DFT results

[HSE] calcium hafnium nitride CaHfN2 (R-3m): computed direct band gap = 2.343 eV
[GGA-PBEsol] GaMgBi2 intermetallic (P4/mmm): average volume per atom = 25.6 Å³/atom
[HISS] Sr2IrRh4Sb3 (P-4m2), neutral Sb vacancy (5-fold site), 30-atom cell: electronic DOS in a window of about ±0.4 eV centered on the Fermi energy = 0.434 states/eV per atom
[BLYP] FeCo2Ni intermetallic (R3m), (11-20)-oriented surface, 6.2 Å film: workfunction = 3.64 eV